Computed values

amorphous HfO2 with 6.7 OH/nm², reaction O-H* + LaCp3 → O-La(C5H5)2* + CpH (LaCp3 = tris(cyclopentadienyl)lanthanum) at a full inhibitor layer of butanethiol (bound by BuSH + OH* → C4H9S* + H2O; 3.3 per nm²), at a gas pressure of 10 Pa, in a 1.19 nm² simulation cell by transition-state theory on rev-vdW-DF2//r2SCAN+rVV10 (remark: not checked against measurements; one patch of a glass that a learned potential made; the inhibitors move aside, over an unknown barrier; with estimated vibrations) -> Arrhenius activation energy of the reaction from the adsorbed state (250 °C) 1.73 eV, log10 of the rate constant of the reaction from the adsorbed state in s⁻¹ (250 °C) -3.5, log10 of the reverse rate constant in s⁻¹ (250 °C) 9.8, log10 of the reaction probability per collision (250 °C) -13.5
clean W(110) surface, reaction Hf(OtBu)4 → Hf(OtBu)3* + OtBu* (Hf(OtBu)4 = tetrakis(tert-butoxo)hafnium) at a full inhibitor layer of butanethiol (bound by BuSH → C4H9S* + ½ H2; 6.1 per nm²), less one molecule per cell,, at a gas pressure of 10 Pa, in a 1.48 nm² simulation cell by transition-state theory on optB88-vdW//r2SCAN+rVV10 (remark: not checked against measurements; a surface atom is drawn up, over an unknown barrier; from a constrained structure, not a true saddle; the final products' energy is unknown; the reference layer relaxed to a lower form; with estimated vibrations) -> log10 of the net rate per site in s⁻¹, ignoring competing reactions (150 °C) -70.1, log10 of the net rate per site in s⁻¹, ignoring competing reactions (250 °C) -58.1, log10 of the net rate per site in s⁻¹, ignoring competing reactions (350 °C) -49.9
amorphous SiO2 with 4.1 OH/nm², reaction O-[C3H9Si]* + Si(OH)(OtBu)3 → O-Si(OtBu)3* + [C3H9Si]OH (Si(OH)(OtBu)3 = tris(tert-butoxy)(hydroxy)silane) at a full inhibitor layer of (dimethylamino)trimethylsilane (bound by SiMe3(NMe2) + H* → SiC3H9* + C2H7N; 2.8 per nm²), less one molecule per cell,, lateral cell area: 1.45 nm² by rev-vdW-DF2//r2SCAN+rVV10 (remark: not checked against measurements; one patch of a glass that a learned potential made; the slab has a lower form) -> reaction energy (from the separated reactants to the adsorbed products) 0.43 eV, reaction energy (from the separated reactants to the separated products) 0.59 eV
bare TiN(100), reaction [C4H9S]* + NiCp2 → C5H5* + [C4H9S]Ni(C5H5) (NiCp2 = bis(cyclopentadienyl)nickel) at a full inhibitor layer of butanethiol (bound by BuSH → C4H9S* + ½ H2; 5.6 per nm²), less one molecule per cell,, 1.78 nm² cell by r2SCAN+rVV10 (remark: not checked against measurements; from a constrained structure, not a true saddle; the reference layer relaxed to a lower form) -> transition-state energy (relative to the separated reactants) 3.71 eV, activation barrier (from the adsorbed state) 4.20 eV